Simulation summary

* Ti$_{4}$Ru$_{8}$SnGe$_{3}$ (Pm-3m): DFT-r2SCAN enthalpy of mixing ΔH$_{mix}$ from the Fm-3m end members TiRu$_{2}$Ge and TiRu$_{2}$Sn 12.56 meV/atom